Q: What does Boltzmann equation in the hybrid HSE06 give for Cu4Be10AuGa5S20 in I-4 (temperature: 300)?
A: The avg. phonon linewidth/frequency (300 K, BTE, HSE06) is 1.25 %.

Q: What does Boltzmann equation in the hybrid HSE06 give for Ba2GeO3(TeO3) in P212121 (temperature: 300)?
A: The avg. phonon linewidth/frequency (300 K, BTE, HSE06) is 12.91 %.